First-principles data

Compound & Symmetry & Functional & Bulk modulus [GPa] \\
\hline
In3P2As & No. 186 & GFN1-xTB (tight binding) & 63 \\